Calculated properties

DFT (r2SCAN) predicts that Gd4NS3Cl3 in P63mc has a magnetic moment of 0.00 μB per atom. DFT (r2SCAN) predicts that Co3Al in Fm-3m has a magnetic moment of 1.22 μB per atom.